Computed values

Sc6PtBi2 (space group P-62m) | DFT-r2SCAN | DOS(EF): 0.67 per eV per atom
Li2BeCl4 (space group I-42m) | DFT-r2SCAN | calculated minimum direct band gap: 7.05 eV